Computed values

Crystal & Symmetry & Case & Theory & Remark & Result \\
\hline
In4Ga3AlP8 & Pm & neutral In-on-Ga antisite (site 2 of 3), 32-atom cell, from the pure elements & PBEsol & - & formation energy 0.44 eV \\
(110)-oriented intermetallic Sr$_2$Ni$_3$ surface & Cmce & 4.5 Å slab & HSE12 & - & work function 1.91 eV \\
(100)-oriented Ag$_5$F$_3$Br$_2$ surface & C2/m & 10.3 Å slab & HSEsol+SOC & - & electron affinity 5.21 eV \\
GaBNP & - & In substituting for Ga in a sheet, 1 in 8 & PBEsol & - & electron affinity 4.08 eV \\
SnGeO$_3$ & R-3 & - & r2SCAN+rVV10 & - & calculated band gap 2.24 eV \\
Zr2V3Al & R-3m & neutral V-on-Al antisite, 24-atom cell, from the pure elements & r2SCAN & - & formation energy 0.65 eV \\
calcium magnesium germanide (CaMgGe) & P4/nmm & neutral Ge self-interstitial (Ge$_{\mathrm{i}}$), cell size N$_{atoms}$ = 48 & HSE06 & doubtful & calculated widest gap near the Fermi level 0.208 eV; calculated gap between filled and empty levels 0.208 eV \\
cubic CaSiO3 perovskite & Pm-3m & H substituting for O, 1 in 24 & MGGAC & - & net spin moment of the cell 1.003 μB; largest spin moment on one atom 0.195 μB \\
UAuSn & P63/mmc & - & PBEsol & - & volume 21.0 Å³/atom \\
M-type LuTaO4 & C2/c & Ca substituting for Ta, 1 in 4 & WC & - & net spin moment of the cell 3 μB; largest spin moment on one atom 0.594 μB \\
calcium ruthenium cobalt arsenide (CaRuCoAs$_2$) & I-4m2 & (100) surface plane, 5.9 Å slab & HSE06 & doubtful: it includes the strain energy of another functional's geometry & surface energy 1.45 J/m2 \\
silver mercury gallium selenide (AgHg$_2$GaSe$_4$) & I-42m & - & PET-OMat-S (machine-learned potential) & - & bulk modulus 45 GPa \\
copper molybdenum selenide (Cu$_2$MoSe$_4$) & P-42m & - & rev-vdW-DF2 & - & hole mass (harmonic mean over directions) 0.671 m_e \\
palladium telluride (Pd$_3$Te$_4$) & I4$_1$/amd & Ni incorporated on the Pd sublattice (Ni$_{\mathrm{Pd}}$) (4-fold site), 1 of 12 replaced & TM & doubtful: it includes the strain energy of another functional's geometry & substitution energy 0.30 eV \\
(101)-oriented intermetallic Y$_5$Au$_4$Al surface & P4/mmm & 13.9 Å slab & r2SCAN+SOC & - & density of states within about 0.2 eV of the Fermi level 0.651 states/eV per atom \\
iron germanide (Fe$_{13}$Ge$_3$) & Pm-3m & Co incorporated on the Ge sublattice (Co$_{\mathrm{Ge}}$), 1 of 6 replaced & r2SCAN & - & density of states within about 0.4 eV of the Fermi level 0.588 states/eV per atom; spin polarisation near the Fermi level -39.70 %; net spin moment of the cell 69.35 μB; largest spin moment on one atom 2.863 μB \\
MgGaAlS$_3$Se & Cm & - & r2SCAN & - & median energy of the optical transitions 6.847 eV \\
B$_3$N$_2$P & C222 & O incorporated on the N sublattice (O$_{\mathrm{N}}$) (site 3 of 3), 1 of 8 replaced & DD-r2SCANH & - & calculated widest gap near the Fermi level 2.118 eV; calculated gap between filled and empty levels 2.118 eV; net spin moment of the cell 1 μB; largest spin moment on one atom 0.125 μB \\
(100)-oriented intermetallic V$_{10}$Mn surface & C2/m & 13.7 Å slab & r2SCAN & - & surface energy 2.99 J/m2 \\
intermetallic Ni$_4$AgAl$_5$ & P4/mmm & - & PBEsol & - & calculated band gap 0.00 eV \\
iron cobalt boride (FeCoB$_2$) & Pmc2$_1$ & - & PBEsol & - & net magnetic moment 0.25 μB/atom \\
HP-bismuth(III) oxide & P31c & Pd incorporated on the Bi sublattice (Pd$_{\mathrm{Bi}}$) (5-fold site), with 12.5% palladium & MS1 & - & net spin moment of the cell 1 μB; largest spin moment on one atom 0.539 μB \\
pseudobrookite-type Sc$_2$TiO$_5$ & - & - & PBEsol & - & formation energy -3.45 eV/atom \\
SnBr2 & P63/m & (0001) surface, 8.8 Å film & LDA & - & electron affinity 3.80 eV \\
calcium silver germanide (Ca$_3$Ag$_2$Ge$_4$) & C2/m & Ga incorporated on the Ge sublattice (Ga$_{\mathrm{Ge}}$) (3-fold site), 1 of 12 replaced & HSE06 & - & density of states within about 0.4 eV of the Fermi level 0.306 states/eV per atom \\
YZnGeN$_3$ & Cc & Ga incorporated on the Ge sublattice (Ga$_{\mathrm{Ge}}$), 1 of 6 replaced & PBEsol & - & net spin moment of the cell 0.935 μB; largest spin moment on one atom 0.213 μB \\
intermetallic LaNiCu$_2$ & P-1 & - & HSE06 & doubtful: it includes the strain energy of another functional's geometry & formation energy -0.21 eV/atom \\
intermetallic Ti$_3$Fe$_8$Al & P3m1 & - & r2SCAN & doubtful & density of states within about 0.4 eV of the Fermi level 0.570 states/eV per atom; spin polarisation near the Fermi level -8.59 %; largest spin moment on one atom 2.512 μB \\
cesium molybdenum oxide (CsMoO$_3$) & P2$_1$/m & (110) surface plane, 8.0 Å slab & PBEsol+SOC & - & electron affinity 2.56 eV \\
Pd3PtCu2Al2 & Fmm2 & - & PET-OMAD-S (machine-learned potential) & - & shear modulus (Hill average) 65.09 GPa; Young's modulus (Hill average) 173.7 GPa; highest zone-centre vibration of the computed cell 342.9 cm⁻¹; energy of mixing from Pt2CuAl and Pd2CuAl in the Pmmm structure -7.475 meV/atom; Poisson's ratio (Hill average) 0.335; longitudinal speed of sound in a polycrystal 4.942 km/s \\
intermetallic Ti$_2$WRh & P4/mmm & - & PET-OMat-S (machine-learned potential) & - & lowest optical phonon at the zone centre (negative if imaginary) 129.3 cm⁻¹ \\
(11-20)-oriented Mg$_2$Cd$_2$S$_3$Te surface & R3m & 10.5 Å slab & PBEsol & - & surface energy 0.39 J/m2 \\